First-principles data

At the rev-vdW-DF2 level, H2O/Rh(211) with 1.7 EtCp nm⁻² preadsorbed (1.78 nm² of surface per periodic cell) shows a shortest bond from adsorbate O to surface Rh of 2.34 Å and a longest O-H bond length within the adsorbate of 0.99 Å.